Calculated properties

Crystal	Symmetry	Theory	Remark	Mixing energy relative to Ba8Mg and Sr8Mg in the I4/mmm structure [meV per atom]
MgSr5Ba3	Imm2	rev-vdW-DF2	doubtful: it includes the strain energy of another functional's geometry	4.735